DFT results

BaSr3S4 [P4/mmm], neutral Sr vacancy (site 1 of 2), 32-atom cell; r2SCAN+rVV10 (remark: doubtful: the moment doesn't fit the electron count, so bands are partly filled on this k-mesh); computed widest gap in the density of states around E_F 2.594 eV; computed E_LUMO − E_HOMO 0.000 eV